First-principles data

With r2SCAN+rVV10, we obtain for K2BrCl5 (C2/m, No. 12) an atomic volume of 29 Å³/atom.
Calculations on Hf2CSe MAX phase with phonons alone in PBEsol, at 300 K yield an electronic mean free path ℓ at T = 300 K of 26.2 nm.
Calculations on CsW4S8 (cesium tungsten sulfide) (P-1, No. 2) with r2SCAN+rVV10 yield an atomic volume of 24 Å³/atom.
Calculations on NaZnFe2O4 (sodium zinc iron oxide) (R-3m, No. 166) with a learned potential, on a structure that the potential relaxed and DFT didn't yield a MLIP-relaxed volume (no DFT relaxation) of 10.10 Å³/atom, a MLFF formation energy E_form of the MLFF-optimised structure without DFT re-optimisation of -1.691 eV atom⁻¹ and a machine-learned force field energy above the hull of competing phases (MLFF-optimised geometry, not optimised by DFT) of 51 meV atom⁻¹.